* SrY2O4 (Pnma), Ca on Y's site: the study of a defect (r2SCAN, against HSE06's band edges, with one trapped carrier's self-interaction removed) dopant formation energy ΔE_f at E_F = E_VBM + E_g/2 -0.39 eV
* orthorhombic LaScO3 (Pnma), Mg on Sc's site: the study of a defect (r2SCAN, against HSE06's band edges, with one trapped carrier's self-interaction removed) dopant formation energy ΔE_f at E_F = E_VBM + E_g/2 -0.73 eV